We ran B2GP-PLYP-D3(BJ)//ωB97X-D3(BJ) on gaseous Ti(C5Me5)(OMe) (name: methoxo(pentamethylcyclopentadienyl)titanium) (remark: not checked against measurements) and found that its vertical ionization energy is 5.50 eV and its adiabatic ionization energy is 5.42 eV. We ran ωB97M-V//ωB97X-D3(BJ) on gaseous SiHMe2 (name: hydridodimethylsilicon) (remark: not checked against measurements) and found that its vertical ionization energy is 7.53 eV, its adiabatic ionization energy is 6.56 eV, its vertical electron affinity is 0.39 eV and its anion vertical detachment energy is 1.50 eV. When gaseous HfOI2 (name: diiodooxohafnium) is calculated with ωB97M-V//ωB97X-D3(BJ) (remark: not checked against measurements), the vertical ionization energy is 10.02 eV, the adiabatic ionization energy is 9.42 eV and the adiabatic electron affinity is 2.26 eV. When gaseous InMe2(nBu) (name: butyldimethylindium) is calculated with ωB97M-V//ωB97X-D3(BJ) (remark: not checked against measurements), the vertical ionization energy is 8.56 eV, the adiabatic ionization energy is 7.49 eV, the adiabatic electron affinity is 0.25 eV and the anion vertical detachment energy is 0.99 eV. We ran PBE0-D3(BJ)//ωB97X-D3(BJ) on gaseous CH2Cl2 (name: dichloromethane) and found that its vertical ionization energy is 11.07 eV and its adiabatic ionization energy is 10.82 eV. We ran CCSD(T)//ωB97X-D3(BJ) on gaseous BH(NMe2) (name: (dimethylamido)hydridoboron) (remark: not checked against measurements) and found that its vertical ionization energy is 7.52 eV and its adiabatic ionization energy is 6.37 eV. We ran PBE0-D3(BJ)//ωB97X-D3(BJ) on gaseous SbPhCl2 (name: dichloro(phenyl)antimony) (remark: not checked against measurements) and found that its vertical ionization energy is 9.24 eV, its adiabatic ionization energy is 8.82 eV, its vertical electron affinity is 0.50 eV, its adiabatic electron affinity is 1.75 eV and its anion vertical detachment energy is 3.26 eV. We ran PBE0-D3(BJ)//ωB97X-D3(BJ) on gaseous Se2 (name: diselenium) (remark: not checked against measurements) and found that its vertical ionization energy is 9.01 eV, its adiabatic ionization energy is 8.97 eV, its vertical electron affinity is 1.72 eV and its anion vertical detachment energy is 1.96 eV. We ran PBE0-D3(BJ)//ωB97X-D3(BJ) on gaseous RhCl(PF3)2 (name: chlorobis(trifluorophosphine)rhodium) (remark: not checked against measurements) and found that its vertical ionization energy is 9.24 eV, its adiabatic ionization energy is 8.84 eV, its vertical electron affinity is 1.81 eV, its adiabatic electron affinity is 2.59 eV and its anion vertical detachment energy is 3.30 eV. We ran r2SCAN-D4//ωB97X-D3(BJ) on gaseous CF2BrCF2Br (name: 1,2-dibromotetrafluoroethane) (remark: this method's mean absolute error is over its lab check's limit) and found that its vertical ionization energy is 10.61 eV. When gaseous ZnH(SMe) (name: hydrido(methanethiolato)zinc) is calculated with ωB97M-V//ωB97X-D3(BJ) (remark: not checked against measurements), the vertical ionization energy is 8.91 eV, the adiabatic ionization energy is 8.75 eV, the adiabatic electron affinity is 0.11 eV and the anion vertical detachment energy is 0.96 eV. We ran r2SCAN-D4//ωB97X-D3(BJ) on gaseous MoH2F3 (name: trifluorodihydridomolybdenum) (remark: not checked against measurements) and found that its vertical ionization energy is 9.47 eV, its adiabatic ionization energy (the cation is rearranged) is 8.76 eV, its vertical electron affinity is 0.67 eV, its adiabatic electron affinity is 2.04 eV and its anion vertical detachment energy is 3.19 eV.